First-principles data

Formula & Symmetry & Case & Theory & Remark & Result \\
\hline
Ca2ZnNSb & P4/mmm & - & vdW-DF3-opt2 & - & lowest optical phonon at the zone centre (negative if imaginary) 43.85 cm⁻¹ \\
Sc2GaAlN4 & P4/mmm & at 3 GPa & DFT-r2SCAN & - & lowest optical phonon at the zone centre (negative if imaginary) 117.1 cm⁻¹ \\
K2TeO4 & I4/mmm & - & DFT-PBEsol & - & lowest optical phonon at the zone centre (negative if imaginary) 128.2 cm⁻¹; mean electronic relative permittivity 3.590; long-wavelength refractive index (mean over directions) 1.895 \\
Li3Ga & Fm-3m & at 3 GPa & DFT-HSE06 & - & lowest optical phonon at the zone centre (negative if imaginary) 235.6 cm⁻¹ \\
Sc2SnP & Cmcm & - & DFT-r2SCAN & - & lowest optical phonon at the zone centre (negative if imaginary) 69.64 cm⁻¹ \\
Fr2PdH6 & Fm-3m & at 3 GPa & DFT-PBEsol & - & lowest optical phonon at the zone centre (negative if imaginary) 55.23 cm⁻¹; mean electronic relative permittivity 3.382; long-wavelength refractive index (mean over directions) 1.839; birefringence (extraordinary less ordinary index) 0.000 \\
FeGa2S4 & P-42m & - & MACE-MPA-0 (machine-learned potential) & not the ground state & lowest optical phonon at the zone centre (negative if imaginary) 99.24 cm⁻¹ \\
MgHg2Zn3S6 & P3m1 & at 1 GPa & DFT-HSE06 & - & lowest optical phonon at the zone centre (negative if imaginary) 22.47 cm⁻¹ \\